Within r²SCAN+rVV10, Rb2Te2S in Cc, no. 9 is found to have a cell volume per atom of 36.5 Å^3/atom. Within DFT-PBE, Pa3O4N2Br in R-3m, no. 166 is found to have a mass per unit volume of 9.35 g/cm³, a decomposition energy ΔE_d (compound minus competing phases) of -41 meV per atom and a cohesive energy of 7.31 eV atom⁻¹. a CaBe2Ge2-type LaPt2Ge2(1 0 0) slab was studied in DFT-r2SCAN, where its γ_surf equals 1.10 J/m². Within r²SCAN, with faces that a learned potential relaxed and DFT didn't, Th3P4-type Hf3N4 is found to have a formation energy of a 5 nm nanoparticle from MLIP-relaxed slabs (no DFT relaxation) of -1.575 eV atom⁻¹. Th2Al2C3 in Pnnm, no. 58 was studied in r²SCAN+rVV10, where its cell volume per atom equals 15.7 Å^3/atom. SnS:Na (10% SnSe, [Na] = 10^18.55 cm⁻³, growth temperature 300 °C, anion share 0.85) was studied in r²SCAN (remark: an upper limit), where its log10 of the compensating charge concentration in cm⁻³ equals 12. Within r²SCAN+rVV10, SrAlSiN3 in Cc, no. 9 is found to have an E_f of -1.53 eV atom⁻¹. CsLaRu4P4 in P4/mmm, no. 123 was studied in DFT-PBE, where its theoretical VBM–CBM gap equals 0.00 eV. HfNF in R-3m was studied in r²SCAN+D4, where its cell volume per atom equals 13.0 Å^3/atom. Within DFT-HSE06, CuP3 in I-42d, no. 122 is found to have a magnetic moment per atom of 0.00 Bohr magnetons per atom. an YWN3(1 1 2) slab in Cc, no. 9 was studied in DFT-r2SCAN, where its γ_surf equals 1.61 J/m². LaPtInSn2 in P4/nmm, no. 129 was studied in DFT-PBEsol, where its E_f equals -0.66 eV atom⁻¹.